When C₁₈H₁₆ClN₂OP (P1̄, no. 2) is calculated with r2SCAN+SOC, the hole-band spin splitting is 0.00 meV, the VB spin-splitting coefficient α is 0.00 eV Å, the CB spin splitting is 0.00 meV and the SOC-induced spin-splitting parameter α (conduction band) is 0.00 eV Å.
We ran r2SCAN on Ba7Sc(BO3)6 (R-3) and found that its average Bader volume of Ba is 24.2 Å3, its average Bader volume of Sc is 8.4 Å3, its average Bader volume of B is 1.7 Å3 and its average Bader volume of O is 16.3 Å3.
We ran r2SCAN on La3CuO6 (Cmc21) and found that its B/G ratio is 3.00, its longitudinal elastic wave velocity (vl) is 5.26 km/s, its transverse sound velocity is 2.53 km/s, its Debye sound velocity vD is 2.84 km/s, its θD is 337 K and its minimum lattice thermal conductivity is 0.91 W m⁻¹ K⁻¹.
When CaCu₂Ga (P6₃/mmc, no. 194) is calculated with r2SCAN, the absorptive part of the interband relative permittivity at 3 eV is 4.2 and the absorptive part of the interband relative permittivity at 5 eV is 5.9.
We ran r2SCAN+rVV10 on RbLiTcBr₆ (P3̄1c, no. 163) and found that its magnetic moment is 0.0 Bohr magnetons per atom.
We ran r2SCAN+rVV10 on Rb₂Cu₂ZrTe₄ (C222, no. 21) and found that its 4p orbital population per Rb atom (occupied states) is 6.0, its mean energy of the filled rubidium 4p states measured from the valence band edge is -11.65 eV, its 3d orbital population per Cu atom (occupied states) is 9.8, its mean energy of the filled copper 3d states measured from the valence band edge is -2.14 eV, its 4d orbital population per Zr atom (occupied states) is 3.1 and its mean energy of the filled zirconium 4d states measured from the valence band edge is -2.27 eV.
When C₁₆H₁₆N₆O₁₂ (P1̄, no. 2) is calculated with r2SCAN+rVV10 shifted to the HSE06 gap, the direct optical absorption onset E_onset at 1 μm⁻¹ is 3.82 eV, the theoretical offset of the absorption onset above the band gap is 0.41 eV, the direct optical absorption onset E_onset at 10 μm⁻¹ is 4.44 eV, the direct-transition absorption coefficient α(589 nm) is 0.00 per μm and the ideal solar cell efficiency for a 0.5 μm thick absorber with direct absorption only is 0.8 %.
When Ti₂FeIr₉ (P4/mmm, no. 123) is calculated with r2SCAN+SOC, the magnetocrystalline anisotropy constant is -4.79 MJ/m³, the magnetic anisotropy energy (MAE) is -5.1 meV per magnetic atom and the μ₀M_spin is 0.22 T.